Simulation summary

When the dissociation of adsorbed Al(C2H5)3 into adsorbed Al(C2H5)2 and C2H5 on Cu-precovered, Al-terminated θ-CuAl2(001) (21.9 Cu/nm²) (periodic surface cell of 1.46 square nanometres) is calculated with rev-vdW-DF2 (remark: the layer has a lower arrangement that the search missed; the surface itself rearranges; counts from the reactant's rearranged layer; the layer is metastable), the TS Al···C distance (bond cleavage) is 3.07 Å, the ν_imag of the transition state (magnitude, slab frozen) is 93 1/cm, the Bader charge on the adsorbate in the transition state (net) is 0.34 e and the zero-point energy contribution to the forward activation barrier is -0.03 eV.
We ran rev-vdW-DF2 on the reaction Al(N(CH3)2)2(CH3)* → Al(N(CH3)2)2* + CH3* on Al-terminated Al3Ti(110) and found that its TS Al···C distance (bond cleavage) is 3.92 Å, its ν_imag of the transition state (magnitude, slab frozen) is 80 1/cm, its Bader charge on the adsorbate in the transition state (net) is -1.56 e and its zero-point energy contribution to the forward activation barrier is -0.07 eV.